Computed values

When a Si vacancy with N in place of C beside it near the interface of SiO2 on the polar faces of 4H-SiC (3.2 Å deep in 4H-SiC, interface 1, Si-face (0001) 4H-SiC/SiO2) is calculated with TASK (remark: one site in one model; the same calculation in HSE06 missed its lab check), the defect level (-1/-2) above E_V of 4H-SiC is 1.74 eV and the defect level (-2/-3) above E_V of 4H-SiC is 2.44 eV.
We ran HSE06 on C at an interstitial site near the interface between (0001)-oriented 4H-SiC and its Al2O3 overlayer (interface 2 of Al2O3 on C-face 4H-SiC (000-1), 5.4 Å into the 4H-SiC, coordinated by 1 C and 2 Si in charge state +2 and by 4 Si in charge state -2) (remark: one site in one model; the defect moves or rebonds away from this site; its depth differs with its charge; this method missed its lab check) and found that its defect level (-1/-2) above E_V of 4H-SiC is 2.65 eV, its E_CBM − ε(-1/-2) in 4H-SiC is 0.49 eV, its ε(-1/-2) − E_VBM, a-Al2O3 is 5.20 eV and its energy from the -1/-2 transition level up to the amorphous Al2O3 CBM is 0.23 eV.